Computed values

HSE06 predicts that the (11-20) surface of VWTaC3 [P3m1] (7.6 Å film) (remark: doubtful: it includes the strain energy of another functional's geometry) has a surface formation energy of 2.92 J/m2.